Crystal & Space group & System & Functional & Remark & Result & measured \\
\hline
NaScZr2O6 & Pmm2 & - & SevenNet-l3i5 (machine-learned potential) & - & V/N 14 Å³ per atom & - \\
MgCd2ZnO4 & P3m1 & -1.5% biaxial strain in the (11-20) plane, other dimensions held & MACE-MPA-0 (machine-learned potential) & - & elastic strain energy 4.882 meV per atom; average in-plane stress (tensile positive) -3.679 GPa & - \\
HfZr3CN3 & Amm2 & -1.2% uniaxial strain along [001] & DFT (PBEsol) & - & distance from N to its farthest first-shell neighbor 2.317 Å; average transverse strain 0.189 % & - \\
InAl$_{5}$P$_{6}$ & No. 157 & - & HSE06@PBE & - & theoretical direct band gap 2.865 eV & - \\
Si7C4Ge3 & R3m & -1.5% biaxial strain in the (0001) plane & GFN1-xTB (tight binding) & - & N(E) within ~0.4 eV of E$_{F}$ 0.227 states/eV per atom & - \\
maricite NaMnPO4 & Pnma & - & r2SCAN meta-GGA & not the ground state & largest local magnetic moment (spin contribution) 4.185 μ_B & - \\
InGa$_{7}$PAs$_{7}$ & No. 8 & - & MACE-MPA-0 (machine-learned potential) & - & enthalpy of formation -0.3 eV per atom & - \\
HfNb$_{3}$WC$_{5}$ & No. 160 & ε$_{biax}$ = -1% in the (0001) plane & DFT (PBEsol) & - & lattice parameter along the a axis 3.122 Å; c-axis lattice parameter 38.80 Å; ρ$_{calc}$ 10.67 g cm⁻³; mean distance to the closest neighbouring atom 2.205 Å; minimum first-shell distance around C 2.163 Å; distance from C to its farthest first-shell neighbor 2.267 Å & - \\
RuBi$_{2}$FeO$_{6}$ & No. 12 & - & LDA+U & doubtful & largest local magnetic moment (spin contribution) 4.074 μ_B & - \\
double perovskite Gd2ZnIrO6 & - & - & PBE+U & - & theoretical E$_{g}$ sampled on the k-grid (possibly larger than the full-zone gap, set to 0 when less than 0.1 eV) 0.00 eV & - \\
cubic strontium titanate & No. 221 & ε$_{biax}$ = +1.5% in the (001) plane & PET-OMat-S (machine-learned potential) & - & elastic strain energy 5.712 meV per atom; average in-plane stress (tensile positive) 4.809 GPa & - \\
PtCoAl$_{2}$ & No. 225 & - & DFT-LDA & - & N(E) within ~0.2 eV of E$_{F}$ 0.626 states/eV per atom; average Fermi velocity 4.118 10⁵ m/s; electron spin polarization in an energy window around E$_{F}$ -27.66 %; elastic modulus C$_{11}$ 200.0 GPa; elastic modulus C$_{12}$ 206.5 GPa; elastic modulus C$_{44}$ 114.1 GPa & - \\
HfZrN$_{2}$ & No. 187 & - & r2SCAN meta-GGA & - & N(E) within ~0.2 eV of E$_{F}$ 0.247 states/eV per atom & - \\
titanium dioxide(B) & - & ε$_{biax}$ = +3% in the (001) plane & GFN1-xTB (tight binding) & doubtful & conduction-band effective mass 2.84 m₀ & unstrained TiO2 (anatase, I41/amd): electron mass = 1 m_e (approximate) \\
Sn$_{3}$As$_{2}$ & No. 224 & - & DFT (PBEsol) & - & V/N 30 Å³ per atom & - \\
NbMoGe$_{2}$Si$_{2}$ & No. 6 & ε$_{biax}$ = -0.75% in the (001) plane & PET-OMat-S (machine-learned potential) & - & elastic strain energy 1.734 meV per atom; average in-plane stress (tensile positive) -2.378 GPa & - \\